Calculated properties

[PBE] Cd5S3Se2 [Cm], (010) surface plane, film thickness 8.5 Å: ionization energy = 5.89 eV
[rVV10] MgSn2GeO4 [Pm], sheet, layer count 1 (remark: doubtful): ionization energy = 4.76 eV
[r2SCAN] zinc-blende gallium arsenide, (110) surface plane, film thickness 8.2 Å: ionization energy = 5.26 eV; vs experiment: ionisation energy = 5.4 eV (single crystal, (110) face, cleaved surface, photoelectric yield spectra)
[HSEsol] silver perrhenate [I41/a], (001) surface plane, film thickness 11.6 Å: ionization energy = 8.68 eV
[PBEsol] sodium zinc antimonide, (100) film, thickness: approx. 9 Å: ionization energy = 3.54 eV
[LDA] Ge2BiSb3Te8 [Pm], sheet, 1 layer (remark: doubtful): ionization energy = 5.16 eV
[PBE] SnSiO4 [Cmmm], (010) surface plane, film thickness 9.8 Å: ionization energy = 6.98 eV
[PBEsol] Sn2STe [Cm], (010) surface, 8.5 Å film: ionization energy = 4.55 eV
[LDA] InAlCTe [R3m], (11-20) surface plane, film thickness 5.8 Å: ionization energy = 4.71 eV
[PBE] 4H-zinc sulfide [P63mc], (11-20) surface plane, film thickness 5.8 Å: ionization energy = 6.18 eV; vs experiment: ZnS (phase not stated): ionisation energy = 7.5 eV (photothreshold)
[PBEsol] In2PSb [R3m], (11-20) surface plane, film thickness 4.4 Å: ionization energy = 5.09 eV
[PBEsol] MoSSe, sheet (remark: doubtful): ionization energy = 5.43 eV
[HSE06@PBE] CaMg2Sb2 [P-3m1], (0001) surface plane, film thickness 22.4 Å: ionization energy = 4.17 eV
[PBE+D3(BJ)] Cd3SSeTe [P3m1], (11-20) surface plane, film thickness 4.4 Å: ionization energy = 5.68 eV
[PBE+D3(BJ)] SnPtS2Se2 [C2/m], sheet, 2 layers: ionization energy = 5.33 eV
[revPBE] B2PSb [P3m1], (11-20) surface, 6.9 Å film: ionization energy = 4.73 eV
[PBE] In4GaSb5 [Cm], (010) surface plane, film thickness 7.0 Å: ionization energy = 4.60 eV
[HSE06@PBE] SrHfCO [R3m], (11-20) surface plane, film thickness 5.2 Å: ionization energy = 3.20 eV
[r2SCAN] rhombohedral bismuth selenide, sheet, 3 monolayers: ionization energy = 5.76 eV
[LDA] SnGeO4 [Cmmm], (010) surface plane, film thickness 16.4 Å: ionization energy = 7.62 eV
[LDA] Mg4SSe3 [R3m], (11-20) surface plane, film thickness 8.2 Å: ionization energy = 6.48 eV
[WC] TiSn2S6, sheet: ionization energy = 6.32 eV
[PBE] Cd2PI [P3m1], (11-20) surface, 6.5 Å film: ionization energy = 5.30 eV
[HSE06@PBE] zinc-blende cadmium sulfide [F-43m], (110) surface plane, film thickness 10.3 Å: ionization energy = 6.60 eV; vs experiment: CdS (phase not stated): ionisation energy = 6.7 eV (single crystal, (110) face, 1x1 surface)